DFT results

PET-MAD-S 1.6 (machine-learned potential) run on rhombohedral PbSiSn3 in No. 160 finished: formation energy = 0.18 eV/atom
PBE+D4 run on trigonal ordered Ga2.5Al0.5N2P in No. 156 (remark: doubtful: it includes the strain energy of another functional's geometry) finished: formation energy = -0.45 eV/atom